First-principles data

When a cobalt dopant on a magnesium site (Co_Mg) in ZnMgO2 (space group No. 26) (chemically ordered alloy) is calculated with DFT-HSE06 (remark: this method missed its lab check on levels), the zero phonon line (electron capture at charge +1) is 2.24 eV, the relaxation energy (electron capture at charge +1) is 1.00 eV, the mean phonon energy (electron capture at charge +1) is 74 meV, the lower bound on the Huang Rhys factor (electron capture at charge +1) is 13.5, the classical barrier to nonradiative capture (electron capture at charge +1) is 0.38 eV and the emission peak if radiative (electron capture at charge +1) is 1.23 eV.
When random substitution of copper by niobium in Cu (space group No. 225) (concentration of 2.9 per 100 host sites) is calculated with DFT-PBEsol, the root-mean-square displacement of the atoms from their lattice sites is 0.06 Å and the largest principal strain against the perfect crystal at equal volume (in any cell, uncertain by up to 2 points) is 0.9 %.
We ran r²SCAN+rVV10 on a cluster of 3 Sn atoms on a single layer of 1T-SnS2 (unreacted with the surface) (remark: this method missed its lab check) and found that its energy of the heaped or upright form less the flat-lying form is 0.78 eV.
When subsurface oxygen occupying an interstitial position in Ru(10-11) (most stable subsurface site within 2.15 Å of the surface, 1.5 O per nm²) is calculated with r²SCAN+rVV10 on rescaled rev-vdW-DF2 geometries (remark: the same calculation in rev-vdW-DF2 missed its lab check on pure metals), the absorption energy (O taken from gaseous H2O minus H2, negative if exothermic) is 2.47 eV and the energy relative to O on the surface is 3.16 eV.
We ran DFT-r2SCAN on hafnium diffusing by the vacancy mechanism in Pd2Si (space group No. 189) (occupying the Pd lattice site, associated with a missing Pd atom) (remark: this method missed its lab check; the whole cell distorts, so it may depend on the cell's size) and found that its activation energy of diffusion at a fixed vacancy concentration is 1.22 eV.
When O diffusion from a deeper to a shallower site at Al/Ni-terminated NiAl(110) (O coverage 5.7 atoms/nm² (4 per cell), most weakly bound atom moving from its most stable subsurface site (depth ≤ 2.15 Å) to its most stable surface site, the rest staying adsorbed) is calculated with rev-vdW-DF2 (remark: not checked against measurements; the saddle leads to a state with another adatom moved; not the effective barrier, as the route passes a lower minimum that would trap the atom), the energy of the saddle point relative to the starting site (without zero-point energy) is 0.49 eV.
We ran HSE06//r²SCAN+rVV10 on initially clean Cu2O(111) with 0.8 adsorbed HBr molecules per nm² (1.24 nm² surface cell) (remark: a rebuilt layer, which a real surface needn't reach) and found that its shift of the vacuum level from the unmodified surface (against the potential deep in the slab) is -0.04 eV.
When a Cl atom (in Cl2Si; bonded to Si, and to Rh of the surface) of reacted SiHCl3 (split into Cl2Si (on Rh), H (on Rh) and Cl (on Rh)) on clean Rh(111) (surface coverage 1.01 nm⁻²) is calculated with r²SCAN ΔSCF on r²SCAN+rVV10 geometries (remark: not checked against measurements; other products may be lower), the core-level Cl 2p3/2 binding-energy shift (relative to Cl bonded to Si in gaseous SiHCl3, after adding the adsorbate-free surface's work function) is -2.67 eV, the initial-state part of the Cl 2p3/2 shift (relative to Cl bonded to Si in gaseous SiHCl3, after adding the adsorbate-free surface's work function) is 0.46 eV and the final-state (screening) part of the Cl 2p3/2 shift (relative to Cl bonded to Si in gaseous SiHCl3, after adding the adsorbate-free surface's work function) is -3.13 eV.